At the r2SCAN+rVV10 level, hexagonal MoP(0001)/orthorhombic SrBi2Ta2O9(110) shows a shortest film–substrate distance of 1.96 angstrom and a potential step due to the interface dipole of -0.33 eV. At the r2SCAN+rVV10 level, tetragonal LaCuOS(001)/hexagonal SrCuAs(10-10) shows an ideal work of separation of 1.23 J m⁻², a shortest film–substrate distance of 2.18 angstrom and a potential step due to the interface dipole of 1.20 eV. According to HSE06+SOC, the interface of AlGaN (12.5% Al) with AlGaN (31.25% Al), strained to GaN (0001) has a conduction-band offset (Al0.3125Ga0.6875N minus Al0.125Ga0.875N) of 0.206 eV, a theoretical band gap of Al0.125Ga0.875N of 3.466 eV and a theoretical band gap of Al0.3125Ga0.6875N of 3.795 eV. At the r2SCAN+rVV10 level, tetragonal TaO2(100)/orthorhombic MgNb2O6(100) (remark: this method failed a lab check: work of separation) shows an ideal work of separation of 1.06 J m⁻². According to DFT (r2SCAN), substitutional Be on the Ga site at the Pd(001)/GaN(0001) interface (1.42 × 10¹⁴ atoms per square centimeter) (remark: the reference site may not be converged; a lone dopant may differ; an idealized interface; this method failed its lab check on Si and Ge) has an E_seg (relative to bulk GaN) of -0.84 eV. At the r2SCAN+rVV10 level, hexagonal Ta3AlC2(0001)/cubic HfW2(111) shows an ideal work of separation of 6.74 J m⁻², a shortest film–substrate distance of 2.82 angstrom and a contact potential difference (CPD) of -0.03 eV. At the r2SCAN with HSE06 band edges level, the Y2In/AlGaN2(10-10) interface (remark: this method failed its lab check) shows an electron injection barrier of 1.92 eV and a hole injection barrier of 2.26 eV. At the a dielectric-dependent hybrid+SOC level, the interface of β-(Al0.125Ga0.875)2O3 with β-Al0.75In0.25GaO3, strained to β-Al0.75In0.25GaO3 (001) (remark: this method failed a lab check: barrier for holes) shows a valence-band offset (β-(Al0.125Ga0.875)2O3 minus β-Al0.75In0.25GaO3) of 0.011 eV. According to r2SCAN+rVV10, tetragonal Pd4Se(100)/tetragonal MgAs4(101) has a shortest film–substrate distance of 2.37 angstrom and a potential step due to the interface dipole of 0.70 eV. At the r2SCAN+rVV10 level, cubic Co2MnSi(111)/rhombohedral NaYS2(0001) shows a shortest film–substrate distance of 2.33 angstrom. According to r2SCAN+rVV10, trigonal TiS2(0001)/cubic ZnAl2S4(111) has an ideal work of separation of 0.76 J m⁻², a shortest film–substrate distance of 2.42 angstrom and a potential step due to the interface dipole of 0.37 eV. At the r2SCAN+rVV10 with HSE06 band edges level, the tetragonal MgH2(100)/cubic CaF2(110) heterojunction shows a valence-band offset (MgH2 minus CaF2) of 4.07 eV and a conduction-band offset (MgH2 minus CaF2) of -0.54 eV. According to r2SCAN+rVV10, Os(0001) on In2O3(110) (bixbyite structure) has an equilibrium interface separation d_eq of 1.81 angstrom. According to r2SCAN+rVV10, a bilayer of Mg(OH)2 (remark: this method failed a lab check: normal stiffness) has a normal stiffness per unit area of 171.6 GPa/nm. At the DFT (r2SCAN) level, the Ta/H-terminated diamond(110) interface shows a γ_int of 1.70 J m⁻². According to r2SCAN+rVV10 with HSE06 band edges, the orthorhombic GeSe(100)/monoclinic TiS3(001) heterojunction has a valence-band offset (GeSe minus TiS3) of 0.61 eV and a conduction-band offset (GeSe minus TiS3) of 0.86 eV. At the r2SCAN+rVV10 with HSE06 band edges level, SnS/In2Se3-tet bilayer (remark: this method failed a lab check: barrier for holes) shows a valence-band offset (In2Se3-tet minus SnS) of -0.383 eV. According to r2SCAN+rVV10, tetragonal CuInSe2(110)/tetragonal ZnSnAs2(110) has a work of separation W_sep of 1.32 J m⁻², a shortest cross-interface distance d_min of 2.35 angstrom and an interface dipole barrier of 0.07 eV. According to r2SCAN+rVV10, Fm-3m NiSi2(111) on P-3m1 Nd2O3(0001) (remark: this method failed a lab check: work of separation) has an ideal work of separation of 1.62 J m⁻². According to DFT (r2SCAN), interstitial hydrogen segregated at the NiGe(010)/Ge(001) interface (1.55 × 10¹⁴ atoms per square centimeter) (remark: another sort of site lies lower; the Fermi level reaches a band edge; an idealized interface; this method failed its lab check) has a ΔSBH for electrons (doped − undoped) of -0.04 eV. According to HSE06+SOC, Si0.375Ge0.59375Sn0.03125/Ge on Ge(001) has a conduction-band offset (Ge minus Si0.375Ge0.59375Sn0.03125) of 0.166 eV, a valence-band offset (Si0.375Ge0.59375Sn0.03125 minus Ge) of -0.209 eV, a theoretical band gap of Si0.375Ge0.59375Sn0.03125 of 0.758 eV and a theoretical band gap of Ge of 0.716 eV. According to r2SCAN+rVV10, cubic AlAs(110)/tetragonal InGaP2(100) [zincblende (110)], fit 3 has a work of separation W_sep of 1.10 J m⁻², a shortest cross-interface distance d_min of 2.34 angstrom and an interface dipole barrier of -0.24 eV. At the r2SCAN with hybrid band edges level, the a-Nb0.6Zr0.4O2.3/GaN heterojunction (remark: a learned potential made the glass) shows a valence-edge offset (barrier for holes) of 1.307 eV. At the DFT (r2SCAN) level, S in place of P at the interface of Au(001) on InP(001) (0.72×10¹⁴ per cm²) (remark: an idealized interface; this method failed its lab check on Si and Ge) shows a ΔSBH for electrons (doped − undoped) of -0.16 eV.